First-principles data

β-strontium carbodiimide, free carriers (electrons)
functional: r²SCAN+SOC
peak relaxation-time-normalized power factor at 300 K: 3.3 ×10¹⁰ W/(m K² s)
peak relaxation-time-normalized power factor at 600 K: 9.0 ×10¹⁰ W/(m K² s)
peak relaxation-time-normalized power factor at 900 K: 16 ×10¹⁰ W/(m K² s)

LuAlO3 (I4/mcm), electrons
functional: HSE06+SOC
peak relaxation-time-normalized power factor at 300 K: 3.7 ×10¹⁰ W/(m K² s)
peak relaxation-time-normalized power factor at 600 K: 10 ×10¹⁰ W/(m K² s)
peak relaxation-time-normalized power factor at 900 K: 18 ×10¹⁰ W/(m K² s)

O12PdSr4Ti3 (P-1, #2), mobile holes (h⁺)
functional: r²SCAN+SOC
remark: The undoped crystal's own electrons and holes change the coefficient by 10 μV/K or more up to 10¹⁹ per cm³ at 900 K, and the second set's often at heavier doping and lower temperature too. Those values hang on the gap, and on giving electrons and holes the same relaxation time. r2SCAN usually makes a gap too narrow. HSE06 gives these bands a gap of 2.25 eV
peak relaxation-time-normalized power factor at 300 K: 19 ×10¹⁰ W/(m K² s)
peak relaxation-time-normalized power factor at 600 K: 36 ×10¹⁰ W/(m K² s)
peak relaxation-time-normalized power factor at 900 K: 44 ×10¹⁰ W/(m K² s)

Ca2O4Pt (Cmmm, #65), mobile holes (h⁺)
functional: HSE06+SOC
peak relaxation-time-normalized power factor at 300 K: 11 ×10¹⁰ W/(m K² s)
peak relaxation-time-normalized power factor at 600 K: 25 ×10¹⁰ W/(m K² s)
peak relaxation-time-normalized power factor at 900 K: 33 ×10¹⁰ W/(m K² s)

Ba3Cu2Mg2P4 (P-3m1, #164), mobile holes (h⁺)
functional: HSE06+SOC
peak relaxation-time-normalized power factor at 300 K: 6.7 ×10¹⁰ W/(m K² s)
peak relaxation-time-normalized power factor at 600 K: 14 ×10¹⁰ W/(m K² s)
peak relaxation-time-normalized power factor at 900 K: 22 ×10¹⁰ W/(m K² s)

silicon diphosphate (P21/c, #14), mobile holes (h⁺)
functional: r²SCAN+SOC
peak relaxation-time-normalized power factor at 300 K: 9.5 ×10¹⁰ W/(m K² s)
peak relaxation-time-normalized power factor at 600 K: 20 ×10¹⁰ W/(m K² s)
peak relaxation-time-normalized power factor at 900 K: 28 ×10¹⁰ W/(m K² s)

Ge4S3Se (P-1, #2), mobile holes (h⁺)
functional: HSE06+SOC
peak relaxation-time-normalized power factor at 300 K: 12 ×10¹⁰ W/(m K² s)
peak relaxation-time-normalized power factor at 600 K: 32 ×10¹⁰ W/(m K² s)
peak relaxation-time-normalized power factor at 900 K: 50 ×10¹⁰ W/(m K² s)

Bi2GeS4 (R-3m, #166), mobile holes (h⁺)
functional: HSE06+SOC
maximum power factor per unit relaxation time (PF/τ) for Seebeck magnitudes ≥ 100 μV/K at 300 K: 32 ×10¹⁰ W/(m K² s)